First-principles data

Task: estimate the PET-OMat-S (machine-learned potential) result for VNb₂S₆ (space group Cm, No. 8) (remark: doubtful: it includes the strain energy of another functional's geometry).
Answer: NbS₂–VS₂ mixing energy (R3m endmembers as reference) 17.73 meV per atom